First-principles data

compound & space group & functional & electron deformation potential [eV] \\
\hline
RbAgHfTe3 & P21/m & strained cells' levels (r2SCAN, without spin-orbit coupling) & 1.2 \\